Computed values

* saddle point for O migration into the Si-terminated (10-12) surface of NbSi2, between the most favorable site in the first 2.15 Å below the surface and the most favorable one 2.15–4.3 Å down, 1.0 O atoms/nm²: rev-vdW-DF2 maximum atomic displacement d_max in the host 1.33 Å, deformation energy E_def of the host lattice 2.04 eV
* fluorine interstitial in the subsurface region of Cu(100), least strongly bound atom of the F adlayer (10.2 nm⁻², 6 per cell), lowest-energy site at a depth of 2.15 to 4.3 Å, other adatoms remaining on the surface: rev-vdW-DF2 (remark: a host atom moved far off its site; metastable, as a structure with a displaced host atom lies lower) max. host atom displacement (combined effect of all F in the cell) 1.25 Å, F-induced host strain energy (supercell total for all F atoms) 2.12 eV
* transition state of P penetration into the Si-terminated tetragonal MoSi2(112) surface, P coverage 1.2 atoms/nm², between the most stable surface site and the most stable subsurface site up to 2.15 Å deep: rev-vdW-DF2 (remark: the saddle leads to a state with a displaced host atom) maximum atomic displacement d_max in the host 1.40 Å, deformation energy E_def of the host lattice 5.08 eV
* the transition state for diffusion of F into the Si/Ti-terminated TiSi(210) surface, axes b < c < a, 1.0 F atoms/nm², between its most stable site on the surface and that up to 2.15 Å deep: rev-vdW-DF2 maximum atomic displacement d_max in the host 0.60 Å, deformation energy E_def of the host lattice 1.27 eV
* subsurface interstitial P under the Al-terminated Al3Ti(110) surface, 1.4 P atoms/nm², most stable site 2.15 to 5 Å deep: rev-vdW-DF2 (remark: metastable, as a structure with a displaced host atom lies over 1 eV lower) maximum atomic displacement d_max in the host 1.12 Å, deformation energy E_def of the host lattice 2.72 eV
* subsurface interstitial F under the Al/Ni-terminated NiAl(110) surface, the most weakly bound atom of an adsorbed layer of 5.7 F atoms/nm² (4 per cell), with the others left on the surface, most stable site up to 2.15 Å deep: rev-vdW-DF2 max. host atom displacement (combined effect of all F in the cell) 0.79 Å, F-induced host strain energy (supercell total for all F atoms) 2.45 eV
* atomic F on the Si-terminated TaSi2(10-12) surface, the most weakly bound atom of an adsorbed layer of 9.8 F atoms/nm² (10 per cell), with the others left on the surface, most stable site: rev-vdW-DF2 (remark: the layer reconstructs the surface, and other reconstructions may be lower; metastable, as a structure with a displaced host atom lies lower) max. host atom displacement (combined effect of all F in the cell) 1.37 Å, F-induced host strain energy (supercell total for all F atoms) 3.64 eV
* atomic H on the Si/Ti-terminated Ti5Si3(0001) surface, the most weakly bound atom of an adsorbed layer of 10.4 H atoms/nm² (5 per cell), with the others left on the surface, most stable site: rev-vdW-DF2 max. host atom displacement (combined effect of all H in the cell) 0.23 Å, H-induced host strain energy (supercell total for all H atoms) 0.36 eV
* subsurface interstitial N in the ferromagnetic Ni(111) slab, least strongly bound atom of the N adlayer (4.2 nm⁻², 2 per cell), lowest-energy site at a depth of 2.15 to 4.3 Å, other adatoms remaining on the surface: rev-vdW-DF2 max. host atom displacement (combined effect of all N in the cell) 0.26 Å, N-induced host strain energy (supercell total for all N atoms) 0.58 eV
* the transition state for diffusion of O into the Al/Ru-terminated RuAl(110) surface, 1.3 O atoms/nm², between its most stable site on the surface and that up to 2.15 Å deep: rev-vdW-DF2 maximum atomic displacement d_max in the host 0.45 Å, deformation energy E_def of the host lattice 1.28 eV
* saddle point for S migration into the W(100) surface, areal density 1.2 S nm⁻², hop between the lowest-energy on-surface site and the lowest-energy site 2.15–4.3 Å beneath the surface: rev-vdW-DF2 (remark: the saddle leads to a state with a displaced host atom) maximum atomic displacement d_max in the host 1.74 Å, deformation energy E_def of the host lattice 4.14 eV
* γ-TiAl(110), Al termination, with Si in a subsurface interstitial site, indices of the four-atom cell, 1.5 Si atoms/nm², most stable site 2.15 to 5 Å deep: rev-vdW-DF2 (remark: a whole plane shifted sideways, so it may depend on the slab's size; metastable, as a structure with a displaced host atom lies over 1 eV lower) maximum atomic displacement d_max in the host 0.81 Å, deformation energy E_def of the host lattice 3.73 eV
* atomic hydrogen adsorbed on the silicon-terminated (011) surface of PtSi, axes b < a < c, the most weakly bound atom of an adsorbed layer of 10.1 H atoms/nm² (8 per cell), with the others left on the surface, most stable site: rev-vdW-DF2 (remark: metastable, as a structure with two adatoms bonded lies lower) max. host atom displacement (combined effect of all H in the cell) 0.16 Å, H-induced host strain energy (supercell total for all H atoms) 0.39 eV
* Si-terminated C49-TiSi2(021) with subsurface interstitial H, axes a < c < b, 1.2 H atoms/nm², most stable site up to 2.37 Å deep: rev-vdW-DF2 (remark: the real surface would probably be partly covered by its own adatoms) maximum atomic displacement d_max in the host 0.24 Å, deformation energy E_def of the host lattice 0.19 eV
* interstitial O beneath the TiN(100) surface, least strongly bound atom of the O adlayer (5.6 nm⁻², 4 per cell), lowest-energy site at a depth of 2.15 to 4.3 Å, other adatoms remaining on the surface: rev-vdW-DF2 (remark: metastable, as a structure with a displaced host atom lies over 1 eV lower) max. host atom displacement (combined effect of all O in the cell) 0.81 Å, O-induced host strain energy (supercell total for all O atoms) 8.12 eV
* transition state of P penetration into the Si-terminated tetragonal WSi2(112) surface, P coverage 1.2 atoms/nm², between the most stable surface site and the most stable subsurface site up to 2.15 Å deep: rev-vdW-DF2 (remark: the saddle leads to a state with a displaced host atom) maximum atomic displacement d_max in the host 1.07 Å, deformation energy E_def of the host lattice 4.83 eV
* H* on Rh(100), adsorbate density 15.5 H nm⁻² (9/cell), lowest-energy position of the weakest-bound atom, remaining adsorbates on the surface: rev-vdW-DF2 max. host atom displacement (combined effect of all H in the cell) 0.10 Å, H-induced host strain energy (supercell total for all H atoms) 0.11 eV
* subsurface interstitial O under the Sc-terminated ScSi(010) surface, axes c < a < b, the most weakly bound atom of an adsorbed layer of 5.2 O atoms/nm² (3 per cell), with the others left on the surface, most stable site up to 2.15 Å deep: rev-vdW-DF2 max. host atom displacement (combined effect of all O in the cell) 0.37 Å, O-induced host strain energy (supercell total for all O atoms) 1.13 eV